According to HSE06, tetragonal BaP<sub>2</sub>Zn<sub>2</sub> in I4/mmm has an E<sub>form</sub> of -0.79 eV/atom.